O5 S2 Sm2 Ti2 (No. 139) by HSE06+D3 → formation energy -3.12 eV per atom